| Formula | Space group | System | Theory | Result | measured |
|---|---|---|---|---|---|
| Ru2RhPt | P3m1 | - | PBE | density of states within about 0.2 eV of the Fermi energy 1.225 states/eV per atom | - |
| Fe2GaN3 | Imm2 | +1.2% isotropic strain within the (100) plane | PBEsol | density of states within about 0.2 eV of the Fermi energy 0.612 states/eV per atom; E(ε) − E(0) 3.275 meV atom⁻¹; half-trace of the in-plane stress tensor (compression negative) 4.199 GPa | - |
| rock-salt TaC | Fm-3m | - | WC | density of states within about 0.2 eV of the Fermi energy 0.311 states/eV per atom; mean magnitude of the group velocity on the Fermi surface 9.718 10⁵ m/s; polycrystalline shear modulus in the Voigt-Reuss-Hill approximation 227.1 GPa; isotropic Young's modulus in the Voigt–Reuss–Hill (VRH) scheme 558.1 GPa; C11 768.1 GPa; C12 130.5 GPa | shear modulus = 220 GPa (B1, 300 K), Young's modulus = 560 GPa, C11 = 595 GPa (B1, single crystal, ultrasonics), C12 = 150 GPa (B1, single crystal, neutron data) |
| ordered Ta0.5Nb0.5C | P-6m2 | - | PBE | density of states within about 0.2 eV of the Fermi energy 0.450 states/eV per atom; mean magnitude of the group velocity on the Fermi surface 5.910 10⁵ m/s | - |
| W3Mo | P2/m | -0.8% biaxial strain in the (100) plane | AM05 | density of states within about 0.2 eV of the Fermi energy 0.485 states/eV per atom; mean magnitude of the group velocity on the Fermi surface 7.397 10⁵ m/s | - |
| Nb2CSi | Pmmn | - | r²SCAN | density of states within about 0.2 eV of the Fermi energy 0.544 states/eV per atom | - |
| Pd2AgRu | Fm-3m | - | LDA | density of states within about 0.2 eV of the Fermi energy 1.214 states/eV per atom; mean magnitude of the group velocity on the Fermi surface 2.265 10⁵ m/s; spin polarisation near the Fermi level -23.97 %; largest on-site spin moment 1.495 Bohr magnetons | - |
| MnCoPd2 | Pmmm | +1.2% isotropic strain within the (100) plane | PBEsol | density of states within about 0.2 eV of the Fermi energy 0.860 states/eV per atom; mean magnitude of the group velocity on the Fermi surface 3.040 10⁵ m/s; spin polarisation near the Fermi level -62.98 %; largest on-site spin moment 3.763 Bohr magnetons | - |
| HfMnGe | P-62m | uniaxial strain ∥ [0001]: +1.5%, transverse dimensions constant | PBEsol | density of states within about 0.2 eV of the Fermi energy 0.801 states/eV per atom; spin polarisation near the Fermi level -11.84 %; largest on-site spin moment 2.321 Bohr magnetons; E(ε) − E(0) 1.935 meV atom⁻¹; longitudinal stress in uniaxial tension (+) or compression (−) 3.111 GPa | - |
| Co2NiPt | I4/mmm | - | AM05 | density of states within about 0.2 eV of the Fermi energy 1.137 states/eV per atom; mean magnitude of the group velocity on the Fermi surface 2.989 10⁵ m/s; spin polarisation near the Fermi level -68.62 %; largest on-site spin moment 1.693 Bohr magnetons | - |
| Na2TlBC2 | P-6m2 | - | PBEsol | density of states within about 0.2 eV of the Fermi energy 0.254 states/eV per atom | - |
| Ti2TaNbN4 | Pmm2 | - | optB88-vdW | density of states within about 0.2 eV of the Fermi energy 0.410 states/eV per atom | - |